Calculated properties

Formula, Symmetry, Case, lab value, Method, Remark, Result
PdTeSe, P3m1, "(11-20)-oriented surface, thickness t = 7.8 Å", -, DFT (PBEsol), -, average nearest-neighbor distance ⟨dNN⟩ 2.553 Å; slab thickness between the outermost nuclei 6.214 Å; shortest interatomic distance 2.501 Å
Nb4TaVC2N4, Cm, -, -, AM05, -, DOS near EF (about ±0.4 eV) 0.479 states/eV per atom
ZrTaC2, R-3m, "(10-10)-oriented surface, thickness t = 5.6 Å", -, DFT (PBEsol), -, surface energy 3.84 J/m²
Fe6PtNi, P4/mmm, "neutral missing Fe atom (VFe) (next to 10 Fe and 4 Pt), simulation box of 32 atoms", -, DFT (PBE), -, average outward relaxation of the first-neighbor shell around the defect -0.022 Å; greatest distance moved by any host atom 0.050 Å
Ge5SiC2, P3m1, "(11-20)-oriented surface, thickness t = 3.6 Å", -, r²SCAN+D3(BJ), doubtful: it includes the strain energy of another functional's geometry, surface energy 0.68 J/m²
pyrite-type OsSe2, -, "(001)-oriented surface, thickness t = 11.9 Å", -, DFT (PBEsol), -, surface energy 1.36 J/m²
WRuSi, P-62m, -, -, PET-OMat-S (machine-learned potential), -, cell volume per atom 14.2 A^3/atom
In2Al2Se3S3, C2, -, -, DFT (PBEsol), -, hole eff. mass (directional harmonic avg.) 0.602 m0; mixing enthalpy with respect to R32 InAlS3 and R32 InAlSe3 7.847 meV/atom
bronze-phase TiO2, -, "(110)-oriented surface, thickness t = 10.7 Å", "TiO2 (phase not stated): electron affinity = 4.8 eV (single crystal, (110) face, derived from measured work function minus bulk Fermi level depth, UPS and conductivity)", DFT (PBE), -, conduction band minimum below the vacuum level 4.41 eV
Ga2AlP3, P3m1, "(11-20) surface, 7.8 Å film", -, HSE06@PBE, -, IP 5.98 eV
CoZnTe2, P-3m1, -, -, SevenNet-l3i5 (machine-learned potential), -, Voigt–Reuss–Hill shear modulus 24.00 GPa; Young's modulus E in the Hill approximation 64.19 GPa; elastic constant C11 111.1 GPa; elastic constant C12 51.46 GPa; elastic constant C13 49.06 GPa; elastic constant C33 80.11 GPa
AgIn, -, "film with its surfaces parallel to the (100) planes, roughly 7 angstroms thick, using the ordered phase's crystallographic axes, outermost indium atoms replaced by tin", -, rev-vdW-DF2, doubtful: this method may have relaxed the cell to another structure than the given one, DOS near EF (about ±0.2 eV) 0.416 states/eV per atom
Ga3AlAsSb3, P3m1, "Se substitutional on Sb (SeSb) (next to 3 Al and 1 Ga), dopant: Se, 8.33%", -, DFT (PBE), -, DOS near EF (about ±0.4 eV) 0.117 states/eV per atom
SnSi2Ge3, P3m1, -, -, DFT-LDA, -, DOS near EF (about ±0.4 eV) 0.089 states/eV per atom
Pd5CaSe, P4/mmm, "Al substitutional on Ca (AlCa), substituted fraction x = 1/4", -, DFT (PBEsol), -, substitutional energy -0.39 eV
In2Al3As2P3, Cm, -, -, MACE-MPA-0 (machine-learned potential), -, bulk elastic modulus 78 GPa